| compound | space group | measured | method | remark | magnetization M [μB per atom] |
|---|---|---|---|---|---|
| Ti2SnO5 | Pbam, no. 55 | - | r2SCAN | - | 0.0 |
| TiZnAl2 | P4/mmm | - | revTPSS | - | 0.0 |
| Zn2SnSiAs4 | I-4, no. 82 | - | r2SCAN | - | 0.0 |
| Ti5HgPbB8 | P3m1, no. 156 | - | r2SCAN | the magnetic order is undecided | 0.1 |
| Ge3SeS2 | C2/m, no. 12 | - | r2SCAN+rVV10 | - | 0.0 |
| ZrTi2O6 | Pbcn | - | r2SCAN | - | 0.0 |
| CuAl2O4H | R-3m, no. 166 | - | r2SCAN+U | - | 0.0 |
| LiMgMnIn12Al2As16 | Fmm2, no. 42 | - | r2SCAN+rVV10 | the magnetic order is undecided | 0.1 |
| NdNiAl | Pnma, no. 62 | NdNiAl (Fe2P type, P-62m): saturation moment per atom = 0.533 μB (printed per rare-earth atom) | r2SCAN | 4f moments left out | 0.0 |
| RbHf8N9 | P-3m1, no. 164 | - | r2SCAN | - | 0.0 |
| Ga2B2O5 | C2/c, no. 15 | - | HSE06 | - | 0.0 |
| YZrF7 | P21, no. 4 | - | r2SCAN | - | 0.0 |
| Pt2Si3 | P21/c, no. 14 | - | r2SCAN | - | 0.0 |
| BaCuO2 | P42/mmc | - | r2SCAN+U | - | 0.0 |
| Ta4Nb4NiBeSi2 | P4/nbm, no. 125 | - | r2SCAN | - | 0.0 |
| chalcopyrite magnesium silicon nitride | - | - | r2SCAN | - | 0.0 |